Computed values

crystal & case & functional & remark & result \\
\hline
a free-standing (111) film of 6 cation layers cut from polar orthorhombic (Pca21) ZrO2 & polar axis c, with 1 × (OH⁻ added on the positive face and H⁺ added on the negative face), doped with 2 Y for Zr and 1 O vacancy per 46 Å² cell, dopants in the outermost cation layer at the polarization's positive face & r2SCAN+rVV10 & not checked against measurements; includes a lasting rearrangement of the host; sensitive to the arrangement of H & change on doping in the vacuum-level step (polarization's positive face minus polarization's negative face) -0.80 eV \\
unsupported (101) nanosheet comprising 6 cationic layers of t-Hf$_{0.5}$Zr$_{0.5}$O$_2$ (P42/nmc) & indexed on a 3.6 × 3.6 × 5.2 Å cell, Hf and Zr in alternate planes, with 2 H2O taken up on each face, doped with 2 Gd for Hf and 1 O vacancy per 45 Å² cell, dopants in the outermost cation layer at the face with the higher vacuum level before doping & PBEsol on r2SCAN+rVV10 geometries & not checked against measurements; sensitive to the arrangement of H & change on doping in the vacuum-level step (face with the higher vacuum level before doping minus face with the lower vacuum level before doping) -1.54 eV \\